Computed values

According to r2SCAN meta-GGA, tetragonal WTc3 in P42/mmc has a B_0 of 315 GPa. According to r2SCAN meta-GGA, a (10-1)-oriented surface of orthorhombic IrV7O16 in Imm2 has a γ_surf of 0.76 J/m^2.